DFT results

Al7BN8 (Cm), Fe-for-Al substitution (FeAl), ordered alloy, Wyckoff position 4b, coordinated by 4 N at an average distance of 1.90 Å by r2SCAN -> no. of unpaired electrons for defect charge +3 2, no. of unpaired electrons for defect charge +1 4, no. of unpaired electrons for defect charge 0 5, no. of unpaired electrons for defect charge -1 4, no. of unpaired electrons for defect charge -2 3, on-site magnetic moment of Fe in the +3 charge state, integrated over the PAW sphere 1.61 Bohr magnetons
diffusion of C along the boundary of a Σ7 (321)[-111] symmetric tilt bicrystal of fcc Au by PBEsol (remark: the same calculation in r2SCAN missed its lab check) -> energy barrier for interstitial carbon migration parallel to [-111] 0.70 eV, energy barrier for interstitial carbon migration parallel to [1-45] 0.78 eV
bare Rh(111) surface, Br atom (bonded to Si, and to Rh of the surface; one of 3 alike) of intact adsorbed SiBr4, adsorption density 1.01 nm⁻² by r2SCAN ΔSCF on r2SCAN+rVV10 geometries (remark: its lab check passed, but had no case like this; at best metastable, as a reacted form is lower) -> binding energy of the Br 3d5/2 photoemission line (zero at the Fermi level, calibrated using one measured line) 70.30 eV
monoclinic ZrO2 (P21/c), C-for-O substitution paired with a Sr-for-Zr substitution (CO–SrZr), charge +1, spin 1/2, on the O site with 3 Zr at a mean 2.09 Å, about C1 symmetry, nucleus: Zr with 7 O at 2.02 to 2.42 Å and 1 C at 2.77 Å, 2.77 Å from the atom with the most spin by PBEsol on HSE06 geometries (remark: this charge is never the stable one) -> ⁹¹Zr quadrupole coupling constant CQ -37.4 MHz, Voronoi atomic spin population ρ 0.043 electrons
monoclinic HfO2, Ta-for-Hf substitution paired with N at an interstitial site (Ta(Hf)–N(i)), lowest formation energy configuration for each q by HSE06 (remark: the pair may not be bound; not checked against measurements) -> defect level E(+2/0) − Ev, hydrostatic strain with ΔV/V₀ = -1.5% 2.239 eV, defect level E(+2/0) − Ev, hydrostatic strain with ΔV/V₀ = +1.5% 2.147 eV, thermodynamic transition level ε(+2/0) relative to the valence band maximum under -2% biaxial strain in the (001) plane 2.148 eV, thermodynamic transition level ε(+2/0) relative to the valence band maximum under +2% biaxial strain in the (001) plane 2.259 eV, ε(+2/0) − E_VBM under [100] uniaxial stress at -1% strain 2.225 eV, ε(+2/0) − E_VBM under [100] uniaxial stress at +1% strain 2.143 eV
aqueous-phase scission of the germanium–oxygen bond in Ge(OH)3-OGe(OH)3 (a molecular model for GeO2) by the OH⁻ ion, no further explicit solvent waters, etchant at 1 M, associative pathway by ωB97M-V/C-PCM//B3LYP-D4 (remark: this method missed its lab check; the change with temperature is unreliable; with so few waters the barrier may be far off) -> common logarithm of the transition-state theory (TST) rate per bond per second in 1 molar etchant at 80 °C 8.1
Cl-doped InAs (F-43m, 5.6×10²⁰ cm⁻³, 3.12% of As sites substituted), periodic array of neutral dopants, at the undoped r2SCAN+rVV10 lattice, site symmetry mm2, no spin-orbit coupling by TASK on r2SCAN geometries (remark: not checked against measurements; the host is distorted throughout the cell; one dopant per cell can't show mixed charge states) -> number of free carriers per dopant atom in the host bands 0.00
the reaction Al(acac)(CH3)* → Al(acac)* + CH3* on Pt(111), acac: acetylacetonate by rev-vdW-DF2 -> breaking Al-C bond distance at the TS 2.65 Å, rigid-slab imaginary frequency at the first-order saddle point, given as a positive number 73 1/cm, Bader charge on the adsorbate in the transition state (net) 1.29 e, ΔE_ZPE‡ for the forward reaction -0.01 eV
Ga_As near the Al2O3/In0.5Ga0.5As(001) heterointerface on the cation-terminated face, 7.9 Å deep in In0.5Ga0.5As from its bottom cation-terminated (001) interface with Al2O3 (interface 2), site with 2 Ga and 2 In nearest neighbors by HISS (remark: one site in one model; the same calculation in HSE06 missed its lab check) -> U_eff = E(q+1) + E(q−1) − 2E(q) at q = 0 0.48 eV, U_eff = E(q+1) + E(q−1) − 2E(q) at q = -1 0.41 eV
gallium aluminum phosphide Ga3AlP4 (P-43m), Si-for-Ga substitution (SiGa), chemically ordered alloy by HSE06 (remark: this method missed its lab check) -> q_max (stable charge states) 1 e, lowest thermodynamically stable charge state 0.00 e
the reaction Al(C2H5)(Cp)* → Al(Cp)* + C2H5* on Al/Cu-terminated η2-CuAl(001) (axes b < c < a) by harmonic transition-state theory on RPBE//rev-vdW-DF2 -> log10 of the rate constant of the forward reaction in s⁻¹ at 200 °C 12.4, log10 of the rate constant of the forward reaction in s⁻¹ at 300 °C 12.6, log10 of the rate constant of the forward reaction in s⁻¹ at 400 °C 12.8, log10 of the site-normalized backward rate constant in s⁻¹ at unit coverages, 300 °C 5.9
amorphous In-Ga-Zn oxide (In:Ga:Zn = 1:4:1), O atom (bonded to 1 In and 2 Ga at 1.85 to 2.07 Å), defect-free, quenched sample 6 by HSE06 on r2SCAN geometries (remark: such values missed their lab check; a learned potential made the glass) -> C_Q(¹⁷O) 6.20 MHz